Simulation summary

awaruite (Ni3Fe), (111)-oriented surface, 8.2 Å film by DFT-PBE (remark: doubtful) => spin polarisation near the Fermi level -64.98 %
nickel(II) chromite (NiCr2O4) (Fd-3m), neutral O_i, 28-atom cell by DFT-r2SCAN => spin polarisation near the Fermi level 83.15 %, net spin moment of the cell 14 μB, largest spin moment on one atom 2.812 μB
TaNb2Co3Ge2Si (Amm2) by DFT-PBEsol => spin polarisation near the Fermi level -3.12 %, largest spin moment on one atom 0.379 μB, energy of mixing from Nb3Co3Ge2Si and Ta3Co3Ge2Si in the P-62m structure -1.414 meV/atom
L21 FeCo2Ge(110) surface, 8.0 Å film by DFT-PBEsol => spin polarisation near the Fermi level -20.92 %, largest spin moment on one atom 2.912 μB